First-principles data

Calculations on SiGe (F-43m) at a substitutional Mn doping level of 7.3×10²⁰ cm⁻³ (Ge-site dopant fraction x = 3.12%) (ordered alloy, periodically repeated neutral dopants, lattice constants fixed at the undoped r2SCAN values, no SOC) with DFT (r2SCAN) (remark: not checked against measurements; its carriers are neither clearly free nor bound; the valence band edge is ill-defined) yield a mean energy of the minority-spin Mn d level in the conduction band (above the valence band edge) of 1.38 eV, a bottom of the minority-spin Mn d level in the conduction band (above the valence band edge) of 0.73 eV, a top of the minority-spin Mn d level in the conduction band (above the valence band edge) of 2.24 eV, a filling of the minority-spin Mn d level in the conduction band of 0.0 % and a share on Mn of the minority-spin Mn d level in the conduction band of 48 %.